DFT results

ScGeSbTe4 [P1], neutral vacant germanium site (site 2 of 2), relative to the pure elements, supercell of 28 atoms by HSE06 (remark: doubtful: it includes the strain energy of another functional's geometry) -> energy of formation 0.73 eV
ordered Ni3In0.5Ga0.5 [P4/mmm], neutral gallium antisite on the indium site, relative to the pure elements, supercell of 32 atoms by r²SCAN+rVV10 -> energy of formation -0.80 eV
Zn5Ni3La2 [P-4m2], neutral native nickel interstitial, relative to the pure elements, supercell of 30 atoms by MS-PBEl (remark: doubtful: it includes the strain energy of another functional's geometry) -> energy of formation 0.30 eV
PtSeTe [C2/m], neutral vacant selenium site (site 1 of 2), relative to the pure elements, supercell of 36 atoms by r²SCAN+D3(BJ) -> energy of formation 1.80 eV